Computed values

In on P's site near the interface of Al2O3 on In-terminated InP(001), 7.8 Å into the InP from interface 2, the lower cation-terminated (001) face of InP against Al2O3, at a site bonded to 4 In by HSE (remark: one site in one model) => net spin moment (charge state 0) 2 μB, length of the In atom's shortest bond, to In (charge state 0) 2.690 Å, intrinsic atomic orbital (IAO) charge of the In atom (charge state 0) -0.17 e, largest Hirshfeld spin of one atom, on In (charge state 0) 0.53 μB
nitrogen-doped polar orthorhombic ZrO2 (space group Pca2_1), N on 3.12% of anion sites, compensating V_O on 1.56% of O sites, (111) film, -2% biaxial strain, Zr32O61N2 supercell, uniform switching with polar and spacer layers exchanging roles by r²SCAN (remark: not checked against measurements) => switching barrier 47.8 meV per formula unit, energy of the reversed state relative to the start, with the dopants left in place 42.0 meV per formula unit, spontaneous polarization (half the charge switched along c) 51.2 μC/cm²
rhombohedral antimony telluride, Pd_Sb by HSE (remark: a charge may not be stable; a lower state may be missing; a further charge may be stable; this method missed its lab check) => lowest stable charge -3 e
3C-silicon carbide, Re_Si, net charge: +1, unpaired electrons: 2, free-carrier scattering omitted by r²SCAN + T-matrix and Boltzmann transport (remark: this method missed its lab check on dopants that give free carriers; the defect's scattering is probably a little low; leaves out scattering by the defect's spin or reorientation) => lattice thermal conductivity at 300 K (1e17 defects/cm³) 498 W/(m K), lattice thermal conductivity at 300 K (1e18 defects/cm³) 465 W/(m K), lattice thermal conductivity at 300 K (1e19 defects/cm³) 362 W/(m K), lattice thermal conductivity at 300 K (1e20 defects/cm³) 171 W/(m K)
(010)-oriented β-Ga2O3 with a hydroxylated surface, 5.8 terminal and 5.8 bridge-bonded OH per nm², reaction O-InEt2* + H2O → O-InEt(OH)* + C2H6 (co-reactant's ligand exchange; following O-H* + InEt3 → O-InEt2* + C2H6; the grafted In is bonded to one O and two OH of the surface), 1.37 nm² surface cell by r²SCAN+rVV10 (remark: the saddle covers only a later part of the step) => lower bound on the transition state's imaginary frequency 1051 cm-1
gas-phase proton-transfer reaction HfF4 + HBr → HfBrF3 + HF by transition-state theory with Eckart tunneling on PW6B95-D3(BJ)//ωB97X-D3(BJ) (remark: the same calculation in ωB97M-V missed its lab check on rates) => log10 of the rate constant in cm³ molecule⁻¹ s⁻¹ (100 °C, high-pressure limit) -15.4, log10 of the rate constant in cm³ molecule⁻¹ s⁻¹ (200 °C, high-pressure limit) -14.8, log10 of the rate constant in cm³ molecule⁻¹ s⁻¹ (300 °C, high-pressure limit) -14.4, log10 of the rate constant in cm³ molecule⁻¹ s⁻¹ (400 °C, high-pressure limit) -14.1
unsaturated bond on a Ga atom bonded to three N atoms, close to the interface of SiO2 on the polar faces of Al0.25Ga0.75N, 0.6 Å into the Al0.25Ga0.75N from interface 1, the metal face, (0001), of Al0.25Ga0.75N against SiO2, total charge 0, reaction: among the atoms of Ga-Cl + H2O, a step that breaks Al-Cl and forms Al-O by r²SCAN+rVV10 + transition-state theory with a kT/h prefactor (remark: one path at one site in one model; a more direct path may be much lower; may include a change elsewhere in the stack; the reactants have a lower arrangement; not checked against measurements) => log10 of the forward rate per second (at 125 °C) 8.0, log10 of the forward rate per second (at 400 °C) 10.2
amorphous multicomponent oxide with In, Ga and Zn cations in a mole ratio of 5:1:6, O atom (bonded to 1 In and 3 Zn at 1.92 to 2.14 Å), quenched sample no. 7, free of defects by r²SCAN (remark: such values missed their lab check; a learned potential made the glass; the sign means little, as η is near 1) => quadrupole coupling C_Q of ¹⁷O -1.95 MHz, field-gradient asymmetry η 0.95
SiO2 on the polar faces of 4H-SiC, O atom (bonded to 2 Si at 1.59 to 1.64 Å with an angle of 168°; 2.8 Å from the defect's centre; 2.6 Å into the amorphous SiO2 from the interface at the Si face (0001) of 4H-SiC) at a Si dangling bond (backed by three C) with added SH (charge 0; 0.8 Å into the amorphous SiO2 from the interface at the Si face (0001) of 4H-SiC) in a stack by r²SCAN ΔSCF on HSE06 geometries (remark: atoms' shifts narrowly missed their lab check; one small model of the interface) => core-level O 1s binding-energy shift (relative to the same atom without the defect) -0.78 eV
amorphous multicomponent oxide with In, Ga and Zn cations in a mole ratio of 1:1:4, O atom (neighbours Ga at 1.83 Å (which has 4 O), Zn at 1.99 Å (4 O), In at 2.08 Å (3 O); 3.24 Å from the defect) at an O vacancy holding one H (charge 0; as H on metal; the missing O was bonded to 1 Ga and 2 Zn; nearest metals Ga at 1.9 Å, Zn at 2.0 Å, Zn at 2.3 Å, In at 2.8 Å and Zn at 3.5 Å) by r²SCAN (remark: a learned potential made the glass; it may ionize in a larger cell; this form is never the stable one in HSE06) => net s spin on the atom (in its PAW sphere) 0.008 electrons, net p spin on the atom (in its PAW sphere) 0.061 electrons
gaseous BEt2, name: diethylboron by binary-encounter-Bethe (BEB) theory on G0W0 levels//ωB97X-D3(BJ) (remark: not checked against measurements) => electron energy at the peak of the ionization cross section 70 eV
the reaction Si3H8* → SiH3SiH2* + SiH3* on Si-terminated C54-TiSi2(111) precovered with 15.4 F per nm², 1.36 nm² cell by optB88-vdW//rev-vdW-DF2 (remark: the same calculation in rev-vdW-DF2 missed its lab check on clean surfaces' barriers; the layer has a lower arrangement that the search missed; the surface itself rearranges; counts from the reactant's rearranged layer; the top may be too high, as its layer is in a higher form than the reactant's; may include a further rebuilding of the surface; only an estimate, as no saddle converged) => energy of the transition state relative to the gas-phase reactant 2.51 eV